Calculated properties

GeSb2S4 (R-3m) by HSE06+D3 → magnetic moment per atom 0.00 μ_B/atom
NbPuO4 (0 1 0) (C2/c) by HSE06, as a correction to r2SCAN → electron affinity χ calculated with HSE06 3.30 eV, E_vac − E_VBM (HSE06) 5.94 eV
Rb2Au12Sn7 (P-6) by DFT-r2SCAN → E_form -0.15 eV per atom
Au2Pd3Ba (21-30) (P6/mmm) by DFT-r2SCAN → γ_surf 1.14 J/m²
CuZr32Te31 (Cm) by DFT-r2SCAN → D_calc 7.31 g/cm^3, energy relative to competing phases 54 meV/atom, E_coh 4.97 eV per atom, density of states at the Fermi level 0.41 per eV per atom
hexagonal InFeO3 by r2SCAN+U → bulk modulus B_0 188 GPa
BeCu2GeSe4 (I-42m) by DFT-HSE06 → V/N 20.4 Å^3/atom
Rb2Te5 (C2/m) by HSE06+D3 → V/N 36.3 Å^3/atom
B2 OsHf by DFT-r2SCAN → D_calc 17.93 g/cm^3, E_coh 8.01 eV per atom, density of states at the Fermi level 0.131 per eV per atom
MoW7Sr24O48 (P-1) by r2SCANh → V/N 14.2 Å^3/atom
GaCo10B3 (Fm-3m), antimony at an interstitial site by DFT-r2SCAN (remark: with one Ga atom pushed out of its site) → ΔV_rel(Sb_i) 10.2 Å3
lanthanum yttriate (Ibca) by DFT-HSE06 → calculated E_g (direct) 5.24 eV, D_calc 5.55 g/cm^3, energy relative to competing phases 32 meV/atom
In2CdGeN4 (0 0 1) (I-42m) by DFT-r2SCAN (remark: may be polar) → γ_surf 1.90 J/m²
Al7GaO12 (R-3) by DFT-r2SCAN → V/N 8.6 Å^3/atom
SnNa2TeO6 (P21/c) by DFT-HSE06 → calculated band gap 3.03 eV
Ta3HfN6 (P21/m) by DFT-r2SCAN → E_form -1.38 eV per atom